Task: estimate the PBE result for ScInGa2O6 (Cm) (remark: doubtful: it includes the strain energy of another functional's geometry).
Answer: enthalpy of mixing ΔH_mix from the C2/m end members InGaO3 and ScGaO3 5.879 meV atom⁻¹